r²SCAN+rVV10 predicts that C4H16Cl2CuN4O8 in P-1 has a CBM effective mass of 26.00 m_0. r²SCAN+U gives monoclinic Ba<sub>4</sub>Mn<sub>3</sub>PuO<sub>12</sub> in C2/m a CBM effective mass of 12.00 m_0.